Simulation summary

Compound, Space group, System, Functional, Remark, Result
Au (gold), Fm-3m, Mo substituting for Au at the unstable stacking fault for 1/6[11-2] slip on (111), r2SCAN, -, "Q_Bader(Mo), site nearest the fault plane 1.06 e; nearest-neighbor distance of Mo on the site nearest the fault plane 2.839 Å; molybdenum Bader net charge away from the fault (bulk-like site) 1.07 e; shortest interatomic distance to Mo at a site far from the fault 2.894 Å; defect relaxation volume away from the fault, in the bulk-like region 0.0 Å^3"
gaseous Ru(CO)2(N2), -, name: dicarbonyl(dinitrogen)ruthenium, binary-encounter-Bethe (BEB) theory on Hartree-Fock orbitals with an ωB97M-V threshold, not checked against measurements; Hartree-Fock's electronic state may differ from DFT's, peak electron-impact total ionization cross section (TICS) 14.0 Å²; electron kinetic energy at the ionisation cross-section peak (E_peak) 87 eV
"(2,4-dimethylpentadienyl)(ethylcyclopentadienyl)ruthenium adsorbed on bare TiN(100)", -, associative (non-dissociative) adsorption at 0.86 nm⁻², r²SCAN+rVV10, this method missed its lab check, ΔE_ads (negative means binding) -1.08 eV
a Si dangling bond (backed by two N and one O) near the interface of Si2N2O on Si(001), -, "3.4 Å into the amorphous Si2N2O from interface 2, total charge +1, reaction: Si-H + H on an anion → bare Si + H2", HSE06, one path at one site in one model; the bonds that change differ from those named; the reactants have a lower arrangement; not checked against measurements, forward barrier height 0.46 eV; ΔE_rxn -0.27 eV
aqueous half-reaction [MnCl3(H2O)3] + e⁻ ⇌ [MnCl3(H2O)2]⁻ + H2O, -, -, PBE0-D3(BJ)/SMD//B3LYP-D4 with no outer waters and a literature proton hydration energy, the same calculation in ωB97M-V/SMD missed its lab check; the method's mean absolute error on like measurements is 0.38 V, standard reduction potential E° versus the standard hydrogen electrode 1.22 V
single gas-phase pair of neutral B and La atoms, -, "lowest-energy electronic solution found, vs. two non-interacting atoms", scalar-relativistic LDA, not checked against measurements, interaction energy ΔE_int at 1 Å 51.31 eV; interaction energy ΔE_int at 1.1 Å 31.04 eV; interaction energy ΔE_int at 1.2 Å 17.97 eV; interaction energy ΔE_int at 1.3 Å 9.817 eV; interaction energy ΔE_int at 1.4 Å 4.821 eV; interaction energy ΔE_int at 1.5 Å 1.632 eV
gaseous AsF, -, name: arsenic monofluoride, B2GP-PLYP-D3(BJ)//ωB97X-D3(BJ), not checked against measurements, vertical ionization potential 9.38 eV; first adiabatic ionization energy 9.29 eV; electron affinity at the fixed neutral geometry 0.83 eV; adiabatic EA 0.94 eV; anion vertical detachment energy 1.02 eV
"Cu_6/Si(100)-(2×1) with each dimer capped by one NH₂ and one H, all NH₂ groups lying along one side of the row", -, "lowest-lying isomer found, unreacted with the support", rev-vdW-DF2, "the same calculation in r2SCAN+rVV10 missed its lab check; an atom lies within the surface; includes the cost of raising sunken adatoms to the surface; a larger cell may hold a lower, longer shape; rests on an intact structure that is metastable against reacting with the surface", energy per atom to break the cluster up completely into isolated adatoms on the surface 0.78 eV
polar Pca2_1 Hf₀.₅Zr₀.₅O₂(111) slab between the (0001) faces of two ruthenium electrodes shorted together, -, "6 cation planes thick, ordered alloy, hcp Ru strained to fit the film, abrupt single-domain model, polarization counted from cubic fluorite, with 1 O added for each outermost cation at its top interface, polarized toward the top interface", r²SCAN+rVV10, the same calculation in HSE06 missed its lab check, n-type SBH (polarization away from the interface) 1.88 eV; conduction-band offset from the electrode Fermi level (P toward the interface) 2.64 eV; p-type Schottky barrier with polarisation pointing away from the interface 2.72 eV; Φp (P pointing toward the interface) 1.96 eV
gas-phase reaction MoMe6 + NH3 → MoMe5(NH2) + CH4, -, -, transition-state theory on CCSD(T)//PBE0-D3(BJ), not checked against measurements; the barrier from the reactants' complex may be much higher, log10 of the effective first-order rate constant in s⁻¹ for 100 Pa of coreactant at 200 °C -7.0; log10 of the effective first-order rate constant in s⁻¹ for 100 Pa of coreactant at 300 °C -5.4; log10 of the effective first-order rate constant in s⁻¹ for 100 Pa of coreactant at 400 °C -4.3
zinc-blende Ge₀.₅Si₀.₅, -, "Fe atom occupying a Ge lattice site (FeGe), ordered model, q = -1, S = 1/2, without phonon-carrier scattering, n_def = 1×10²⁰ cm⁻³", PBEsol (partly with r²SCAN force constants) + T-matrix and Boltzmann transport, "the same calculation in r2SCAN missed its lab check on dopants that give free carriers; leaves out scattering by the defect's spin or reorientation; rough, as its electronic state depends on the k-points; the real, disordered material conducts heat much less well", "kL (T = 300 K, boundary scattering length 20 nm) 7.23 W/m-K; kL (T = 300 K, boundary scattering length 100 nm) 14.0 W/m-K; kL (T = 300 K, boundary scattering length 1000 nm) 20.9 W/m-K"
ZB gallium arsenide, -, "O atom occupying an As lattice site (OAs), charge 0, spin 1/2, about C3v symmetry, nucleus: As with 4 Ga at 2.44 to 2.46 Å, 2.46 Å from the atom with the most spin, mean of 3 alike", HSE06, this charge is never the stable one; the isotropic part lacks core polarization; in a test radical the isotropic part was over 25% off the all-electron value, arsenic-75 hyperfine tensor eigenvalue with the smallest absolute value 70.6 MHz; intermediate-magnitude principal value of the ⁷⁵As hyperfine tensor 75.0 MHz; arsenic-75 hyperfine tensor eigenvalue with the largest absolute value 118 MHz
GeH₃⁻ + AlCl₂ fragmentation channel in DEA to gaseous Al(GeH₃)Cl₂, -, -, B2GP-PLYP-D3(BJ)//ωB97X-D3(BJ), not checked against measurements, thermochemical reaction threshold ΔE(0 K) 1.44 eV
single gas-phase pair of neutral Al and Ti atoms, -, "lowest state identified, negative values mean the titanium end is negative", scalar-relativistic r²SCAN, -, permanent dipole moment (PDM) at R = 1.6 Å 1.14 D; permanent dipole moment (PDM) at R = 1.8 Å 1.33 D; permanent dipole moment (PDM) at R = 2 Å 1.98 D; permanent dipole moment (PDM) at R = 2.2 Å 2.41 D
surface step CCHCCHCH(C)O* + O* → CCHCCCH(C)O* + OH* on the (10-15) face of ruthenium, -, -, optB88-vdW//rev-vdW-DF2, the same calculation in rev-vdW-DF2 missed its lab check, activation energy relative to the separately adsorbed reactants 1.91 eV
monoclinic hafnia, -, "Cd atom occupying a Hf lattice site (CdHf), minimum-energy configuration at every charge state", HSE06, not checked against measurements, "defect relaxation volume for q = 0 7.3 Å^3; rate of change of formation energy with (001) in-plane biaxial tensile strain at charge 0 -179 meV/%; ∂E_form/∂ε for [100] uniaxial loading with free lateral relaxation, tensile strain positive, charge 0 -82 meV/%"
Zr-Al compound Zr₄Al₃, P6/mmm, "Zr self-interstitial (Zrᵢ), displacing one Al atom from its lattice site", PBEsol + dilute-defect thermodynamics, not checked against measurements, effective defect formation energy in the stoichiometric compound at low temperature 4.70 eV
undercoordinated Si atom with a dangling bond and bonds to one Ge and two Si near the interface of nitrogen-incorporated SiO₂ on Si₀.₇₅Ge₀.₂₅(110) constrained in plane to the Si lattice, -, "in the Si₀.₇₅Ge₀.₂₅, 0.7 Å away from interface 1", TASK, one site in one model; the same calculation in HSE06 failed its lab check on Si and SiC, effective U for charge state 0 0.86 eV
H substituting for one Mo atom at a depth of 3.1 Å in Si-terminated tetragonal MoSi₂(112), -, "H sits at the side of the vacancy, whose formation is included", RPBE on rescaled rev-vdW-DF2 geometries, the same calculation in rev-vdW-DF2 missed its lab check on pure metals, "substitution energy (H taken from gaseous ½ H2, Mo returned to solid Mo) 3.45 eV; segregation energy E_seg with respect to the same type of site at a depth of 5.0 Å (negative if this site is favoured) -0.49 eV"
TaSi₂ (tantalum disilicide), P6₂22, interstitial Pt diffusion, r2SCAN, not checked against measurements, migration barrier Em (∥ [100]) 1.84 eV; activation energy for migration in three dimensions 2.06 eV; highest saddle-point energy along the Pt diffusion path relative to bulk Pt 4.49 eV
N_O point defect close to the interface of amorphous HfO₂ on amorphous In₃GaZn₂O₈, -, "in the amorphous In₃GaZn₂O₈, 6.4 Å away from interface 1", HISS, one site in one model; a metastable level in HSE06; the glass itself may hold the carrier; includes a wider rearrangement of the stack; the same calculation in HSE06 missed its lab check, Fermi level above the amorphous In₃GaZn₂O₈ VBM at which charge states +2 and +1 have equal formation energy 3.04 eV
adsorbed N(CH₃)₂ on the Si/Ti-terminated (0001) surface of Ti₅Si₃, -, surface cell area 1.44 nm², r²SCAN+rVV10//rev-vdW-DF2, "not checked against measurements; run without spin, with rev-vdW-DF2's change with spin added; the program warned about an electronic state", "average formation energy per adsorbate at a coverage of 0.7 nm⁻², relative to gas-phase CH₄, NH₃ and H₂ 0.31 eV; average formation energy per adsorbate at a coverage of 1.4 nm⁻², relative to gas-phase CH₄, NH₃ and H₂ 0.33 eV; average formation energy per adsorbate at a coverage of 2.1 nm⁻², relative to gas-phase CH₄, NH₃ and H₂ 0.41 eV; average formation energy per adsorbate at a coverage of 2.8 nm⁻², relative to gas-phase CH₄, NH₃ and H₂ 0.62 eV; average formation energy per adsorbate at a coverage of 3.5 nm⁻², relative to gas-phase CH₄, NH₃ and H₂ 0.76 eV; average formation energy per adsorbate at a coverage of 5.6 nm⁻², relative to gas-phase CH₄, NH₃ and H₂ 1.39 eV"
amorphous phase of In-Ga-Zn-O with 1:3:2 cation stoichiometry, -, "Ga atom (neighbours O at 1.83, 1.90 and 1.90 Å; nearest metal Ga at 2.99 Å; 1.69 Å from the defect) with the most spin in its sphere at an O vacancy (charge +1; the missing O was bonded to 3 Ga; nearest metals Ga at 1.7 Å, Ga at 1.7 Å, Zn at 3.1 Å, Ga at 3.3 Å and Zn at 3.3 Å)", r2SCAN, not checked against measurements; a learned potential made the glass; this method's Ga and In couplings were 30 to 70% too small in two measured radicals; the isotropic part lacks core polarization; this form is never the stable one in HSE06, ⁶⁹Ga isotropic hyperfine coupling constant 1953 MHz; ⁶⁹Ga principal HFCC (smallest in magnitude) 1885 MHz; intermediate-magnitude principal value of the ⁶⁹Ga hyperfine tensor 1887 MHz; largest-magnitude principal component of the gallium-69 hyperfine interaction 2089 MHz
the gas-phase ion-pair formation e⁻ + GaHI2 → GaI2⁺ + H⁻ + e⁻, -, -, CCSD(T)//ωB97X-D3(BJ), not checked against measurements, thermochemical reaction threshold ΔE(0 K) 9.69 eV